Calculated properties

## monoclinic hafnium(IV) oxide, N-for-O substitution paired with a N-for-O substitution (N_O–N_O), 4-fold Hf-coordinated O site (mean distance 2.20 Å) and 4-fold Hf-coordinated O site (mean distance 2.20 Å), total magnetic moment 0 μB for q = 0 and 1 μB for q = -1, metastable configuration for q = 0
HISS + one-dimensional multiphonon theory with HSE06 coupling results
remark: one charge is never the lowest (negative U); a lower electronic state was found; the carrier changes its orbital on the way; the host also self-traps holes; other routes probably dominate; such values missed their lab check badly, and real capture can be far faster
σ_p(T = 300 K) for direct multiphonon capture of a hole at a defect of charge -1: 3.6e-20 cm²

## the gas-phase dissociative electron attachment e⁻ + TePhCl → TePh + Cl⁻
B2GP-PLYP-D3(BJ)//ωB97X-D3(BJ) results
remark: not checked against measurements
thermochemical onset at 0 K: -0.96 eV

## diamond-cubic germanium, substitutional S atom paired with a substitutional In atom (S_Ge–In_Ge), at the measured lattice, charge 0, spin 1/2, about C3v symmetry, nucleus: S with 3 Ge at 2.47 to 2.48 Å and 1 In at 2.65 Å, part of the defect, 2.47 Å from the atom with the most spin
PBEsol on HSE06 geometries results
remark: the cell is far too small for this state; sensitive to the k-mesh; the isotropic part lacks core polarization
A_iso(³³S): 166 MHz
b(³³S) [A∥ = a + 2b]: 1.84 MHz

## a shorted capacitor of wurtzite Al0.67Sc0.33N (0001) on Pt(111) and under Au(111), 8 cation planes thick, ordered alloy with zigzag chains of the rarer cation, fcc Pt and fcc Au strained to fit the film, abrupt single-domain model, at the top electrode
TASK on r2SCAN+rVV10 geometries results
remark: the same calculation in r2SCAN+rVV10 missed its lab check; includes any change in the interface's bonding
electron barrier change ΔΦ_n upon polarization switching (away from the electrode minus toward it): 1.02 eV

## aqueous reaction with reactants NH2OH and GeH(OH)(GeH3)2 and products GeH(OH)(GeH3)(ONH2) and GeH4, undissociated solutes at 1 mol L⁻¹ in pure water, no explicit solvent molecules
ωB97M-V/SMD//B3LYP-D4 results
remark: checked against only a few measurements
free energy of reaction ΔG_r (T = 25 °C): -9.7 kJ/mol
electronic reaction energy: -5.0 kJ/mol

## aqueous SiH2(GeH3)-GeH3 + HF2⁻ reaction (Si–Ge cleavage, SiGe cluster model), no extra explicit H2O, [etchant] = 1 M, associative mechanism
LC-ωPBE-D3(BJ)/SMD//B3LYP-D4 results
remark: this method missed its lab check; with so few waters the barrier may be far off; ωB97M-V's barriers for Ge and SiGe are far above those from measured etch rates
Gibbs free energy of activation ΔG‡ at 25 °C for the greatest climb from the reactants or any previously reached minimum: 86.7 kJ/mol
log₁₀(k_TST/s⁻¹) per bond (25 °C, [etchant] = 1 M): -2.4

## ferroelectric LiTaO3 [R3c], Pt on Ta's site
r2SCAN with HSE06 band edges results
remark: spin-orbit coupling matters here, and is left out; less sure for a partly filled d or f shell; the carriers may be the host's own; a charge may not be stable; the host's gap is unsure
(3+/2+) charge transition level above the VBM: 0.65 eV
(3+/2+) charge transition level below the CBM: 4.79 eV

## Al3Ir [No. 194], free-standing (0001) nanofilm (thickness 0.39 nm), atomic layers: 3, termination: Al on both faces, as-cut spacing to next Al/Ir layer: 1.32 Å
PBEsol on rescaled r2SCAN geometries results
remark: this method missed its lab check on elements' work functions; run without spin, though it may be magnetic
workfunction ϕ: 3.47 eV

## W (wolfram) [No. 229], randomly distributed substitutional Cu on W sites, 12.0 defects per 100 lattice sites, static lattice, directionally averaged
r2SCAN + Kubo-Greenwood on PBEsol geometries results
remark: spin-orbit coupling, which is left out, would probably raise it
ρ_res: 69.7 μΩ·cm
residual resistivity per unit defect concentration: 5.8 μΩ cm per % of sites

## excess argon atom in a-WSi2, in one cell, at the highest saddle of the easiest endless path, with nearby atoms W 2.53, Si 2.72, Si 2.76, W 2.78 Å away
r2SCAN results
remark: a learned potential made the glass
AIM charge of Ar: -0.17 e
approximate partial molar volume of argon (per atom): 35.4 Å^3
maximum host-atom displacement d_max (found for silicon): 2.43 Å

## amorphous oxide of In and Ga in the atomic ratio 3:1, O atom (bonded to 3 In; 3.21 Å from the defect) at an O vacancy (charge 0; the missing O was bonded to 3 In and 1 Ga; nearest metals In at 1.7 Å, In at 2.0 Å, Ga at 2.4 Å, In at 2.7 Å and In at 3.6 Å)
r2SCAN results
remark: not checked against measurements; a learned potential made the glass; with the core hole its sign may differ
O 1s binding energy shift without final-state effects, relative to the O average in the defect-free film: -0.53 eV
initial-state O 1s core-level binding energy shift relative to the same atom in the defect-free structure: 0.07 eV

## amorphous SiO2 with a free OH density of 1.4 nm⁻², etch step (*O)2SiF2 + HF(g) → (*O)SiF3 + *OH (HF breaking the Si-O back bond, with a neighbouring group of the surface as the proton's relay; once the site has reacted with 1 HF), Si site with initial bond lengths Si-F 1.58, 1.58 Å and Si-O 1.59, 1.60 Å, breaking the 1.60 Å bond, 1.45 nm² cell
HSE06-D3(BJ)//r2SCAN+rVV10 results
remark: not checked against measurements; one patch of a glass that a learned potential made; one site of one small amorphous model; other bonds change too; the surface is metastable, as it has a lower form
product energy minus the sum of the isolated reactant energies: 0.06 eV

## amorphous-phase GeSe2, reaction Se-Se + H2S → Se-SH + H-Se of one molecule with one Se-Se bond, at one 2.36 Å bond picked as typical, with the attacked Se bonded to 1 Ge and 1 Se, and the leaving Se to 1 Se and 1 Ge at an angle of 101° to the bond
r2SCAN+rVV10 results
remark: barely checked against measurements; a learned potential made the glass; other bonds change too; probably about 0.2 eV too low, to judge by coupled cluster on molecules; the highest of 2 saddles; a higher saddle may lie on the way
barrier height ΔE‡ relative to the infinitely separated molecule and glass: 1.44 eV
activation energy relative to the molecule's lowest-energy state next to the bond: 1.77 eV

## reaction Ru(Me-amd)2(CO)2* → Ru(Me-amd)2(CO)* + CO* on Ru(0001) precovered with 1.9 Me-amd per nm², 1.59 nm² cell, Me-amd: N,N'-dimethylacetamidinate
harmonic transition-state theory on RPBE//rev-vdW-DF2 results
remark: no saddle, as the path falls straight to the products; may be too fast, as any rise to the separated fragments isn't counted
log10(reaction probability per collision from the gas) at 300 °C, site blocking by the layer ignored: -32.4

## rs-Al0.67Sc0.33N with 4.17 cation% Ca and 4.17 cation% Hf, fully relaxed, single Al28Sc16Hf2Ca2N48 SQS
r2SCAN+rVV10 results
remark: not checked against measurements
unit-cell dimension a: 4.274 Å

## zinc-blende gallium monophosphide, Ir-for-Ga substitution (Ir_Ga), most stable configuration of each charge state
r2SCAN results
remark: the spin is unsure; not checked against measurements
algebraically smallest eigenvalue of P_ij, the elastic dipole tensor, in the 0 charge state (positive if the crystal expands): -7.1 eV
intermediate eigenvalue of the elastic dipole tensor in charge state 0 (positive for lattice expansion): -6.8 eV
largest principal value of the elastic dipole tensor in charge state 0 (positive for lattice expansion): 6.1 eV

## wurtzite AlN with Be on 25% of the cation sites and Hf on 25% of the cation sites, stress-free, one quasi-random Al24Be12Hf12N48 cell, uniform polarization reversal through the layered hexagonal structure
HSE06 on r2SCAN+rVV10 geometries results
theoretical electronic band gap (at the transition state): 1.6 eV

## rutile-structured TiO2 with 1 strontium substituted for titanium and 1 missing oxygen atom per 12 formula units, most stable of the configurations tested, unstressed, P1 space group
PBEsol results
remark: not checked against measurements; the rutile cell is probably only metastable; the rutile cell is partly reconstructed; the rutile cell can't hold a distortion that may lower it
lowest zone-centre optical mode frequency (35-atom cell, LO–TO splitting neglected): 69 cm^-1
highest long-wavelength optical phonon frequency (35-atom cell, no longitudinal-transverse splitting): 871 cm^-1

## amorphous In-Ga-Zn-O (In:Ga:Zn = 2:3:1), O atom (bonded to 2 In and 2 Ga; to 1 In and 2 Ga without the defect; 3.63 Å from the defect) at interstitial H (charge -1; as a hydroxyl; nearest metals In at 2.3 Å, Ga at 2.5 Å, Ga at 2.6 Å, Ga at 2.7 Å and Zn at 3.0 Å)
r2SCAN results
remark: not checked against measurements; a learned potential made the glass; metals trap two of the electrons, and in HSE06 such forms are almost never as stable as charge +1; includes a lasting rearrangement of the glass; without the cell's charged background, about 0.2 eV higher per unit of positive charge; with the core hole its sign may differ
O 1s binding energy shift without final-state effects, relative to the O average in the defect-free film: -0.03 eV
initial-state O 1s core-level binding energy shift relative to the same atom in the defect-free structure: 0.03 eV

## second transition state in the aqueous cleavage of the Ge-O bond of Ge(GeH3)2(OH)-OGeH3 (a cluster model of germanium's native oxide) by F⁻, 3 further explicit waters, etchant at 1 mol/L, associative path; at this point: Ge-O breaks and H transfer
ωB97M-V/SMD//B3LYP-D4 results
Ge-O Wiberg bond order (bond to the leaving group): 0.26
intrinsic atomic orbital (IAO) charge on the Ge center: 0.96 e
q_IAO(leaving O): -0.88 e

## bixbyite diindium trioxide, Tc-for-In substitution (Tc_In), charge +2, spin 1, on the In site with 6 O at a mean 2.19 Å, about C2 symmetry, nucleus: In with 6 O at 2.15 to 2.34 Å, 3.4 Å from the atom with the most spin, mean of 2 alike
PBEsol on HSE06 geometries results
NQCC of ¹¹⁵In: 191 MHz
net unpaired spin inside the atomic Voronoi polyhedron: 0.013 electrons

## β-trisilicon tetranitride, Sr-for-Si substitution (Sr_Si), q = -2, Sr relaxed into a vacancy–Sr_i-like complex, phonon–electron scattering omitted, n_def = 1 × 10^20 cm^-3, directional avg.
r2SCAN + T-matrix and Boltzmann transport results
remark: this method missed its lab check on dopants that give free carriers; this method makes the pure crystal's conductivity far too high
LTC at 300 K with the defect modelled solely by its mass difference ΔM: 106 W/m-K

## dissociative electron capture by gaseous TiF4(AsH3) to form the TiF4⁻ anion and neutral AsH3
CCSD(T)//ωB97X-D3(BJ) results
remark: not checked against measurements; some of this molecule's thresholds have a large triples correction
thermochemical onset at 0 K: -1.52 eV

## amorphous In-Ga-Zn oxide (In:Ga:Zn = 1:1:2), O atom (bonded to 3 In and 1 Zn; 3.99 Å from the defect) at an O vacancy holding two H (charge +2; as one H on metal and a hydroxyl; the missing O was bonded to 1 In, 1 Ga and 2 Zn; nearest metals Zn at 2.0 Å, Zn at 2.0 Å, In at 2.2 Å, Ga at 2.4 Å and Zn at 3.4 Å)
r2SCAN results
remark: such values missed their lab check; a learned potential made the glass
electric quadrupole coupling constant C_Q of the O-17 nucleus: -2.63 MHz
η (EFG): 0.64

## RhSi (rhodium monosilicide) [No. 62], He at a vacancy trap on the Rh sublattice, He with 6 Si and 4 Rh neighbors
r2SCAN results
partial charge on helium from Bader analysis: -0.12 e
He Bader volume: 5.2 Å^3

## monoclinic ZrO2 [P21/c], As on O's site, on the O site with 3 Zr neighbours at a mean 2.09 Å, net spin 1 μB at charge +6 and 0 μB at charge +5, in a metastable form at charge +6
r2SCAN results
remark: it has rearranged away from the named sites; one charge is never the lowest (negative U); an unsure charge correction; one charge would lose its carrier to a band; the host also self-traps holes; such energies were too low in their lab check
Franck-Condon photoionization energy for hole release from charge +6: 0.49 eV

## TiSi [Pnma], Be migration by the vacancy mechanism, on Si's site, paired with a vacancy of Si, axes b < c < a
r2SCAN results
remark: not checked against measurements; activation energies built on it missed their lab check
migration energy along [010]: 2.83 eV
upper bound on the migration barrier for three-dimensional diffusion: 3.41 eV
peak energy of the highest impurity–vacancy exchange step, measured from the most strongly bound impurity–vacancy pair: 1.53 eV

## amorphous In-Ga-Zn oxide (In:Ga:Zn = 1:2:1), O atom (bonded to 1 In and 2 Ga; to 1 In, 2 Ga and 1 Zn without the defect; 2.66 Å from the defect) at an O vacancy holding one H (charge +1; as H on metal; the missing O was bonded to 2 In, 1 Ga and 1 Zn; nearest metals Zn at 2.0 Å, In at 2.2 Å, In at 2.3 Å, Ga at 2.5 Å and In at 3.3 Å)
HSE06 on r2SCAN geometries results
remark: such values missed their lab check; a learned potential made the glass
electric quadrupole coupling constant C_Q of the O-17 nucleus: 4.29 MHz

## MoO2(ads) → MoO(ads) + O(ads) on Mo3Si(110) (Si termination, Si precoverage 14.8 nm⁻²), surface cell area 1.35 nm²
harmonic transition-state theory on optB88-vdW//rev-vdW-DF2 results
remark: the same calculation in rev-vdW-DF2 missed its lab check on clean surfaces' barriers; the surface itself rearranges; an adsorbed state may be short-lived; the layer has a lower arrangement that the search missed; the saddle has no imaginary mode on a rigid slab; a lower path, on which other bonds change too, may exist; the barrier may be too low, as DFT didn't follow the whole path
log10 of the reverse rate constant in s⁻¹ at 300 °C, per site at unit coverages: 0.2

## clean Ir(111), band of the scissor of CH2 bonded to C and Ir (mixed with the C-C stretch of CH2 bonded to C and Ir; one mode per cell) at the reacting site after the step Pt(MeCp)Me3 → C9H15Pt* + H* (Pt(MeCp)Me3 dissociates at a C-H bond of the ring's methyl), cell area 1.0 nm²
r2SCAN+rVV10 results
remark: not checked against measurements; the product may have lower forms
infrared band strength per cell for out-of-plane polarisation: 0.1 km/mol

## CH3 on Al-terminated RuAl(100) with 11.2 preadsorbed CO per nm², surface cell area 1.07 nm²
r2SCAN+rVV10//rev-vdW-DF2 results
remark: the same calculation in rev-vdW-DF2 missed its lab check on clean surfaces; the layer rearranges into a higher form than its reference, and a lower one may exist
adsorption energy, with more negative values meaning stronger binding: -1.11 eV
change in adsorption energy relative to the clean surface (positive = weaker binding): 1.01 eV

## transfer of one iodine atom from AlI3* to the surface, leaving AlI2*, on Cl-modified IrAl(110) (Al/Ir-terminated, 7.8 preadsorbed Cl/nm²), surface cell area 1.02 nm²
RPBE//rev-vdW-DF2 results
remark: the barrier may be too high, as the path starts above the reactants' lowest state; any barrier to entering the layer is left out; the saddle is mainly another motion than the bond's breaking
E_a,app (from the gas-phase reactant): 1.30 eV